Simulation summary

α-gallium oxyhydroxide (010) (#62), against: InP by HSE06, as a correction to r2SCAN+rVV10 → HSE06 ionization potential 8.65 eV, HSE06 electron affinity 3.42 eV
WTeO6 (Pn-3), (100) surface by HSE06, as a correction to r2SCAN+U+rVV10 → HSE06 ionization potential 9.39 eV, E_vac − E_CBM (HSE06, most stable face) 5.92 eV
NdThGeTaO8 (I-4), (001) surface, against: SiC by HSE06, as a correction to r2SCAN (remark: 4f levels left out) → HSE06 ionization potential 8.10 eV, HSE06 electron affinity 2.20 eV
erbium orthovanadate (001) (#88) by HSE06, as a correction to r2SCAN+rVV10 (remark: 4f levels left out) → HSE06 ionization potential 8.39 eV, E_vac − E_CBM (HSE06, most stable face) 4.13 eV
As2CsGaLiRb (100) (#57) by HSE06, as a correction to r2SCAN+rVV10 (remark: about 0.5 eV more on a face of like energy) → HSE06 ionization potential 1.48 eV, E_vac − E_CBM (HSE06, most stable face) -0.27 eV
stannous oxide (001) (#130) by HSE06, as a correction to r2SCAN+rVV10 → HSE06 ionization potential 4.43 eV, E_vac − E_CBM (HSE06, most stable face) 2.98 eV; vs lab value: SnO (P4/nmm): ionisation energy = 4.65 eV (film, p-type, measured in air, photoelectron spectroscopy in air), electron affinity = 3.8 eV (printed film about 4 nm thick, UPS)
As2Cs2GaLi (010) (#72) by HSE06, as a correction to r2SCAN+rVV10 → HSE06 ionization potential 1.58 eV, E_vac − E_CBM (HSE06, most stable face) -0.14 eV
Ag2CdS3SiTe (111) (#8) by HSE06, as a correction to r2SCAN+rVV10 (remark: a learned potential puts a cut that couldn't be used 0.06 J/m² lower) → HSE06 ionization potential 5.77 eV, E_vac − E_CBM (HSE06, most stable face) 4.26 eV
O7Ta2Zn2 (021) (#12) by HSE06, as a correction to r2SCAN+rVV10 (remark: about 1.5 eV less on a face of like energy; the crystal distorts in a learned potential) → HSE06 ionization potential 9.38 eV, E_vac − E_CBM (HSE06, most stable face) 4.25 eV
Al2Ga2Ge4Se3Te (0001) (#160) by HSE06, as a correction to r2SCAN+rVV10 (remark: from the mean of two unlike faces) → HSE06 ionization potential 4.71 eV, HSE06 electron affinity 3.80 eV
MnO7Se2 (0001) (#147) by HSE06, as a correction to r2SCAN+U+rVV10 (remark: edges about 3.5 eV higher on a face of like energy) → HSE06 ionization potential 10.41 eV, E_vac − E_CBM (HSE06, most stable face) 7.75 eV
CsLaO6Th2 (11-20) (#164) by HSE06, as a correction to r2SCAN → HSE06 ionization potential 4.85 eV, HSE06 electron affinity 0.72 eV
Cd2Li6Se12Si3Zn (010) (#7) by HSE06, as a correction to r2SCAN+rVV10 → HSE06 ionization potential 6.59 eV, HSE06 electron affinity 3.00 eV